[GGA-PBEsol] Ca₂Pd₃Sb (R-3m, #166) (remark: without LO-TO splitting): highest-frequency Γ mode without LO–TO splitting = 241 cm^-1
[HSE] TlLiCu₂Br₄ (I222, #23) (remark: without LO-TO splitting): highest-frequency Γ mode without LO–TO splitting = 298 cm^-1
[r²SCAN] K₂YBiS₄ (P2/m, #10), +0.75% axial strain in the [100] direction (remark: without LO-TO splitting): highest-frequency Γ mode without LO–TO splitting = 267 cm^-1
[MACE-MPA-0 (machine-learned potential)] LaTaSbO (P4/nmm) (remark: without LO-TO splitting): highest-frequency Γ mode without LO–TO splitting = 428 cm^-1